DFT results

| formula | symmetry | case | functional | remark | result |
|---|---|---|---|---|---|
| CoPt₉Pd₂ | P4/mmm | Ru-for-Co substitution, substituted fraction x = 1/4 | r2SCAN+rVV10 | not the ground state; doubtful | total spin moment per cell 16.32 μ_B |
| CuI2O6 | P21 | Au substituting for Cu, 1 in 4 | DFT-r2SCAN | - | total spin moment per cell 2 μ_B; max. atomic spin moment ms 0.702 μ_B |
| hollandite KCr₄O₈ | - | Fe-for-Cr substitution, dopant: Fe, 25% | DFT-r2SCAN | doubtful: the run may have ended in a false, metastable or unconverged electronic or spin state | total spin moment per cell 9 μ_B; max. atomic spin moment ms 2.151 μ_B |
| Ga₆P₃As₂Sb | Pmm2 | neutral Ga monovacancy (site 1 of 6), supercell of 24 atoms | DFT-r2SCAN | doubtful: the moment doesn't fit the electron count, so bands are partly filled on this k-mesh | total spin moment per cell 1.467 μ_B; max. atomic spin moment ms 0.137 μ_B |
| CuSiO₃ | Pmma | Li-for-Cu substitution, substituted fraction x = 1/8 | r2SCAN+rVV10 | not the ground state | total spin moment per cell 6 μ_B; max. atomic spin moment ms 0.701 μ_B |
| orthorhombic Ca₃Mn₂O₇ | Cmc2₁ | H-for-O substitution (site 3 of 4), substituted fraction x = 1/28 | DFT-r2SCAN | not the ground state | total spin moment per cell 25 μ_B; max. atomic spin moment ms 2.855 μ_B |
| In₄GaAlN₆ | R3 | neutral In monovacancy (site 2 of 2), supercell of 24 atoms | r2SCAN+D3(BJ) | - | total spin moment per cell 3 μ_B; max. atomic spin moment ms 0.642 μ_B |
| Ti₂Nb₄Co₇ | R3m | Ta-for-Ti substitution (15-fold site), substituted fraction x = 1/8 | DFT-PBEsol | doubtful: two programs disagree under PBEsol | total spin moment per cell 6.118 μ_B |
| MnPdO₄ | P2₁/c | Pt-for-Pd substitution, substituted fraction x = 1/6 | r2SCAN+rVV10 | - | total spin moment per cell 0.000 μ_B; max. atomic spin moment ms 2.519 μ_B |
| YInO3 | P63cm | Fe substituting for In, 1 in 6 | DFT-r2SCAN | - | total spin moment per cell 5 μ_B; max. atomic spin moment ms 3.975 μ_B |
| stannite-type Cu₂HgGeS₄ | - | Co-for-Hg substitution, substituted fraction x = 1/4 | DFT-r2SCAN | - | total spin moment per cell 3 μ_B; max. atomic spin moment ms 2.369 μ_B |
| Sc₄In₃N₇ | Imm2 | neutral interstitial H atom, supercell of 28 atoms | mTASK | doubtful | total spin moment per cell 0.157 μ_B; max. atomic spin moment ms 0.021 μ_B |